We ran r²SCAN+rVV10 on the added Al atom (originally bonded to 5 F) on AlF3/α-AlF3(01-12) with one AlF3 unit added (1.92 nm² surface cell) and found that its Bader charge of the Al atom is 2.64 e and its length of the Al atom's shortest bond to the surface is 1.83 Å.